COV2 (No. 166), -1.5% (0001) biaxial strain by DFT (PBEsol) => density of states within about 0.2 eV of the Fermi level 0.531 states/eV per atom, mean Fermi velocity 4.062 10⁵ m/s, energy relative to the unstrained cell 6.733 meV/atom, mean in-plane stress, positive in tension -7.992 GPa
GeMoSi (No. 107), -1.5% axial strain in the [001] direction by DFT-LDA (remark: doubtful) => density of states within about 0.2 eV of the Fermi level 0.100 states/eV per atom
HfN2W (No. 187), sheared by +2.25% between the [0001] and [11-20] axes by DFT-LDA => density of states within about 0.2 eV of the Fermi level 0.350 states/eV per atom, mean Fermi velocity 2.791 10⁵ m/s, energy relative to the unstrained cell 2.952 meV/atom, shear stress 3.932 GPa
Si4GeC3 (P-43m), +2% uniaxial strain along [111], other dimensions held by PW91 (remark: doubtful) => density of states within about 0.2 eV of the Fermi level 0.100 states/eV per atom
AlCoCu2 (No. 156), lattice fixed to that of Ir2CoAl by LDA (VWN) => density of states within about 0.2 eV of the Fermi level 0.802 states/eV per atom, mean Fermi velocity 3.071 10⁵ m/s, spin polarisation near the Fermi level -44.77 %
CoGePdSi (No. 6) by DFT (PBE) => density of states within about 0.2 eV of the Fermi level 0.332 states/eV per atom
CoNiRu2 (No. 187), lattice fixed to that of MoRu2Ni by DFT (PBE) => density of states within about 0.2 eV of the Fermi level 1.263 states/eV per atom, mean Fermi velocity 2.957 10⁵ m/s, spin polarisation near the Fermi level 14.92 %, largest spin moment on one atom 1.372 μB, Drude plasma energy (mean over directions) 5.481 eV, Drude plasma energy (in the basal plane) 6.168 eV
MoN4Ti3 (No. 65) by DFT (PBE) => density of states within about 0.2 eV of the Fermi level 0.420 states/eV per atom